Calculated properties

## post-reaction complex for the gas-phase ligand metathesis RhCl(PF₃)₂ + SiH₂I₂ → RhI(PF₃)₂ + SiH₂ClI, spin singlet
PW6B95-D3(BJ)//ωB97X-D3(BJ) results
remark: not checked against measurements
298 K enthalpy referenced to the isolated reactants: -151.5 kJ/mol

## (0001) surface of β-Si₃N₄ terminated by NH₂ (6.0 nm⁻²) and NH (6.0 nm⁻²), etch step (*N)SiF3 + HCl(g) + NH3(g) → *NH + NH3(g) + SiClF3(g) (HCl breaking the last Si-N back bond, with NH3 as the proton's relay; once the site has reacted with 2 HF), in-plane cell area of 1.50 nm²
HSE06-D3(BJ)//r2SCAN+rVV10 with a ωB97M-V cluster correction results
remark: not checked against measurements; a proton is already shared or passed in the adsorbed state
simultaneous adsorption energy of both reactant molecules (below zero when bound): -1.58 eV